| Formula | Symmetry | Case | Functional | Magnetic moment [μB/atom] |
|---|---|---|---|---|
| FeCu12In3 | P4/mmm | +1.5% uniaxial strain along [100] | HSE12s | 0.21 |
| ordered MnSe0.2Te0.8 | I-4m2 | magnetic moments reversed on every other (100) plane | DFT-PBEsol | 0.00 |
| Au3 Mn2 | I4/mmm | ε_biax = +3% in the (001) plane | TM | 1.64 |
| Ag2 Mn1 S4 Si1 | I-42m | magnetic configuration: parallel | vdW-DF2 | 0.62 |
| Co1 In1 Re1 | I4mm | - | PBEsol+SOC | 0.12 |
| Co3Pd4Ni | Pmm2 | - | hybrid DFT (HSE06) | 1.08 |
| Li14Mn2O9 | P-3 | +2% biaxial strain in the (0001) plane | DFT (r2SCAN) | 0.40 |
| wolframite-type MnMoO4 | P2/c | -1.5% biaxial strain in the (001) plane | PBEsol+U | 0.83 |
| Al2 Fe3 Mn1 | P-3m1 | - | DFT (r2SCAN) | 1.64 |
| InCrO2 | C2/m | +1.5% biaxial strain in the (010) plane | WC | 0.00 |
| Co1 Cu1 Ga8 Rh6 | I4/mmm | - | DFT-PBEsol | 0.03 |
| Al1 Cr1 Ga2 Rh4 | P4/mmm | - | hybrid DFT (HSE06) | 0.00 |